CdMnTe2 (space group P4/mmm) by LDA (remark: not the ground state) → volume 24.8 Å³/atom
Co2IrNiAs2 (space group P-62m), +2% (0001) biaxial strain, out-of-plane dimension fixed by PBE → mean distance to the nearest neighbour 2.415 Å, shortest distance from Co to its first shell of neighbours 2.466 Å, longest distance from Co to its first shell of neighbours 2.975 Å